Computed values

1. N-adatom 2×2 surface of GaN(0001), covered with H, neutral Zn atom on Ga's site, 1.05 nm² surface cell: r2SCAN+rVV10 (remark: includes a rearrangement of the surface; the polar slab has an unscreened field) Bader charge of the Zn atom (in the top atomic layer (a site that bears an adatom)) 1.09 e
2. YAG (YAG), substitutional Zn on the Y site: r²SCAN Bader charge of the Zn atom in charge state -1 1.37 e
3. hexagonal lanthana (space group #164), Zn at an interstitial site: r²SCAN Bader charge of the Zn atom in charge state +2 1.19 e, Bader charge of the Zn atom in charge state 0 0.21 e, Bader charge of the Zn atom in charge state -3 -0.85 e, Bader charge of the Zn atom in charge state -4 -1.17 e
4. fluorine-passivated wurtzite ZnO(10-10) with 11.9 fluorine atoms per nm², top Zn atom (originally bonded to 4 F and 1 O) carrying 1 Cl (the surface has 1 F fewer), 1.34 nm² surface cell: r2SCAN+rVV10 (remark: the surface is metastable, as it has a lower form) net Bader charge on the Zn atom 1.37 e, outward movement of the Zn atom 0.04 Å, shortest surface bond of the Zn atom 1.94 Å, number of remaining Zn–surface bonds 4
5. As2Se3 (space group C2/m), interstitial Zn: r2SCAN+rVV10 Bader charge of the Zn atom in charge state +2 0.86 e, Bader charge of the Zn atom in charge state 0 0.70 e
6. 4H-silicon carbide, Zn at an interstitial site: r²SCAN Bader charge of the Zn atom in charge state +2 0.85 e, Bader charge of the Zn atom in charge state 0 0.65 e
7. clean InP(001) with the (2×4) mixed-dimer reconstruction, neutral Zn atom on In's site, 2.77 nm² surface cell: r2SCAN+rVV10 Bader charge of the Zn atom (in the top atomic layer) 0.28 e, Bader charge of the Zn atom (in the second atomic layer (a fourfold site next to two cations)) 0.38 e, Bader charge of the Zn atom (in the second atomic layer (a threefold site next to one cation)) 0.47 e, Bader charge of the Zn atom (in the fourth atomic layer) 0.66 e, Bader charge of the Zn atom (in the sixth atomic layer) 0.69 e
8. tetragonal magnesium fluoride, substitutional Zn on the Mg site: r²SCAN Bader charge of the Zn atom in charge state 0 1.53 e, Bader charge of the Zn atom in charge state -2 0.22 e
9. zinc-blende indium antimonide (space group #216), substitutional Zn on the In site: r2SCAN+rVV10 Bader charge of the Zn atom in charge state -1 0.36 e